crystal, space group, system, method, remark, Hf-177 isotropic HFCC [MHz], ¹⁷⁷Hf anisotropic hyperfine parameter b (A∥ = a + 2b) [MHz]
alpha-quartz GeO₂, P3₁21, "(P_Ge + Hf_Ge) complex, charge 0, spin 1/2, about C1 symmetry, nucleus: Hf with 5 O at 1.92 to 2.23 Å, part of the defect, 4.63 Å from the atom with the most spin", PBEsol on HSE06 geometries, this charge is never the stable one; the isotropic part lacks core polarization, 10.4, 0.67
baddeleyite-type HfO₂, -, "(Sc_Hf + N_O) complex, charge +1, spin 1/2, on the O site with 3 Hf at a mean 2.08 Å, about C1 symmetry, nucleus: Hf with 6 O at 2.05 to 2.24 Å and 1 N at 2.22 Å, 2.22 Å from the atom with the most spin", PBEsol on HSE06 geometries, the isotropic part lacks core polarization, -15.8, -0.75
2H-AlN, -, "(Mg_Al + Hf_Al) complex, charge -1, spin 1/2, about Cs symmetry, nucleus: Hf with 5 N at 2.04 to 2.92 Å, part of the defect and with the most spin", PBEsol on HSE06 geometries, "hardly checked against measurements for such a metal; the orbital term is left out, and may be large; the isotropic part lacks core polarization", 89.8, 20.2
ordered Hf₀.₅Zr₀.₅O₂, Pc, "(Y_Zr + C_O) complex, polar orthorhombic phase, Hf and Zr in alternate (001) planes, charge 0, spin 1/2, on the O site with 2 Hf and 1 Zr at a mean 2.11 Å, about C1 symmetry, nucleus: Hf with 6 O at 2.09 to 2.38 Å and 1 C at 2.21 Å, 2.21 Å from the atom with the most spin", r2SCAN on HSE06 geometries, this charge is never the stable one; the isotropic part lacks core polarization, 74.8, 10.3